DFT results

When CoMg14CaO16 (Pmmm, No. 47) is calculated with r2SCAN+U, the mean Bader charge (Ca) is 1.47 e, the mean Bader charge (Mg) is 1.74 e, the mean Bader charge (Co) is 1.32 e and the mean Bader charge (O) is -1.70 e. We ran DFT (r2SCAN) on Rh2SbTe (P-6m2) and found that its mean Bader basin volume (Rh) is 17.5 Å³, its mean Bader basin volume (Sb) is 20.6 Å³ and its mean Bader basin volume (Te) is 22.7 Å³. We ran DFT (r2SCAN) on Sn4Cu2Ni (C2/m, No. 12) and found that its permittivity at 633 nm (ε1) is -14 and its permittivity at 633 nm (ε2) is 28. We ran DFT (r2SCAN) on CuRa2O3 (Immm, No. 71) and found that its energy of formation is -2.02 eV/atom. We ran r2SCAN+rVV10 on C16H7CuN9 (P-1, No. 2) and found that its bulk over shear modulus is 2.33, its longitudinal sound speed is 3.65 km/s, its transverse sound speed is 1.91 km/s, its mean sound speed is 2.13 km/s, its Debye temperature is 283 K and its minimum lattice thermal conductivity is 0.82 W/(m K). We ran DFT (r2SCAN) on La2Rh4AuGe3 (P-4m2) and found that its electrons per atom (filled shells, La 5d) is 2.0, its band centre from the Fermi level (filled shells, La 5d) is -2.78 eV, its electrons per atom (filled shells, La 4f) is 0.2, its band centre from the Fermi level (filled shells, La 4f) is -1.90 eV, its electrons per atom (filled shells, Rh 4d) is 8.4 and its band centre from the Fermi level (filled shells, Rh 4d) is -2.61 eV. We ran DFT (r2SCAN) on TiPd4Zn2Sn (P4/mmm) and found that its width of hyperbolic range is 0.00 eV and its mean interband ε2 from 800 to 2500 nm is 25. We ran DFT (r2SCAN) on Pt2SrSi2 (P4/nmm, No. 129) and found that its energy of formation is -0.97 eV/atom. When YInO3 (yttrium indium oxide) (P63/mmc, No. 194) is calculated with DFT (r2SCAN), the mean electron mass is 0.37 m_e. We ran DFT (r2SCAN) on BeLiRbH4 (P21/m, No. 11) and found that its energy of formation is -0.35 eV/atom. When FeMgSb (P4/nmm, No. 129) is calculated with DFT (r2SCAN), the nearest neighbours (Fe–Sb) is 2.73 Å and the nearest neighbours (Mg–Sb) is 2.89 Å. We ran r2SCAN+rVV10 on InBiS2 (R-3m, No. 166) and found that its unscreened plasma energy of free electrons is 4.45 eV, its least unscreened plasma energy over polarisations is 0.79 eV, its lowest plasmon is 1.64 eV, its interband onset is 1.69 eV, its width of clear window above plasmon is 0.04 eV and its sunlight absorbed by an opaque piece is 51 %. We ran r2SCAN shifted to the HSE06 gap on PuSrCs2O6 (Fm-3m, No. 225) and found that its refractive index at long wavelengths is 2.04, its electronic permittivity is 4.16, its refractive index at 589 nm is 2.14, its onset of direct absorption at 1 per μm is 2.77 eV, its calculated onset above band gap is 0.30 eV and its onset of direct absorption at 10 per μm is 3.58 eV. We ran hybrid DFT (HSE06) on Th2Rb2S5 (Cmce, No. 64) and found that its calculated band gap is 1.99 eV. When InLaCs2Cl6 (P21/c, No. 14) is calculated with r2SCAN+rVV10, the band centre from the valence band top (filled shells, In 5s) is -1.92 eV, the electrons per atom (filled shells, In 5p) is 0.8, the electrons per atom (filled shells, Cl 3p) is 5.6 and the band centre from the valence band top (filled shells, Cl 3p) is -2.55 eV. We ran DFT (r2SCAN) on La2YMg9 (R-3m) and found that its mean Bader charge (La) is 0.81 e and its mean Bader charge (Y) is 1.32 e.